{"formula": "transition state 2 for oxidative attack of aqueous H2O2 on the Ge-Sn bond of the GeSn model cluster GeH2(OH)-SnH3", "case": "3 further explicit waters, etchant at 1 mol/L, multistep oxidation; at this point: Sn-O forms, Ge-Sn breaks and O-O breaks", "xc": "B3LYP-D4/C-PCM", "Ge-Sn bond distance (bond to the leaving group) [Å]": 2.701, "imaginary frequency (absolute value) [cm-1]": 393}